According to r2SCAN, CaCuGeO4·H2O (P21/c) has a formation energy of -1.75 eV atom⁻¹.
At the r2SCAN level, Ca3Zn8In3 (Immm, #71) shows a formation energy of -0.31 eV atom⁻¹.
At the r2SCAN level, YRh2Ga2 (P4/nmm, #129) shows a formation energy of -0.88 eV atom⁻¹.
At the r2SCAN level, Y2GeO4(CO3) (P-1, #2) shows a formation energy of -2.77 eV atom⁻¹.
At the r2SCAN level, HfNb2Mo3 (P4/mmm, #123) shows a formation energy of -0.07 eV atom⁻¹.
At the r2SCAN level, Gd4Si2O7S3 (I41/amd, #141) shows a formation energy of -3.13 eV atom⁻¹.
According to r2SCAN, TiPdGe (P-62m, #189) has a formation energy of -0.70 eV atom⁻¹.
At the r²SCAN+U level, Li3Ni5OF11 (P1, #1) shows a formation energy of -2.40 eV atom⁻¹.
At the r2SCAN level, NaZn3F7 (C2/c, #15) shows a formation energy of -2.61 eV atom⁻¹.
At the r2SCAN level, Sc8AsP3Te3 (R-3m, #166) shows a formation energy of -1.43 eV atom⁻¹.
At the r2SCAN level, NbVNi2 (P4/mmm, #123) shows a formation energy of -0.12 eV atom⁻¹.
According to r²SCAN+U, MgCr7(SO4)12 (P1, #1) has a formation energy of -1.80 eV atom⁻¹.
According to r2SCAN, Sc3Zn2In4 (C2/m, #12) has a formation energy of -0.42 eV atom⁻¹.
At the r²SCAN+rVV10 level, C25H27N3O4 (P1, #1) shows a formation energy of -0.13 eV atom⁻¹.
According to r²SCAN+rVV10, Cs3Hg2SnBr9 (P-3m1) has a formation energy of -1.25 eV atom⁻¹.
At the r²SCAN+rVV10 level, Ba3PdP4 (Immm, #71) shows a formation energy of -1.07 eV atom⁻¹.